First-principles data

| formula | symmetry | system | theory | distance from the Pb atom to its nearest neighbour, N (charge +1) [Å] | displacement of the Pb atom from the lattice site (charge +1) [Å] | distance from the Pb atom to its nearest neighbour, N (charge 0) [Å] | displacement of the Pb atom from the lattice site (charge 0) [Å] | distance from the Pb atom to its nearest neighbour, N (charge -1) [Å] | displacement of the Pb atom from the lattice site (charge -1) [Å] |
|---|---|---|---|---|---|---|---|---|---|
| ScAl7N8 | Cm | Pb_Sc center, chemically ordered alloy | DFT (r2SCAN) | 2.10 | 0.05 | 2.18 | 0.10 | 2.22 | 0.19 |